Q: What does r²SCAN+rVV10 give for AlMe2Cl adsorbed on diamond(111), with one H on each top C atom (non-dissociative adsorption, θ = 1.14 nm⁻²)?
A: The shortest nonbonded Al···H distance between adsorbate Al and surface H is 2.56 Å and the largest Δr(Al–Cl) upon adsorption is 0.011 Å.